Simulation summary

[r²SCAN with spin-orbit coupling] ScSbTe3 (space group R3m): CB-edge spin splitting Δ_c from r2SCAN = 292 meV, linear spin-splitting coefficient at the conduction band minimum (r2SCAN) = 3.49 eV Å, relative weight of the Rashba component in the r2SCAN conduction-band-edge spin texture = 100 %, single-axis share of the spin texture at the conduction band minimum in r²SCAN = 50 %, overall uniaxial spin fraction at the conduction band minimum in r²SCAN = 50 %, r2SCAN VBM valley splitting = 0.000 meV